PBEsol on r²SCAN geometries predicts that one excess Pt atom in hydrogenated a-SiN at 20 at.% H (charge +3, Fermi level at mid-gap, mean over cells' lowest sites) (remark: not checked against measurements; the glass is a bond-switching model; charge or spin leaves the guest in some cells; the guest binds to a flaw of the glass in some cells) has an insertion energy relative to bulk Pt of 5.78 eV and an E_sol (ref. free Pt atom) of -0.64 eV.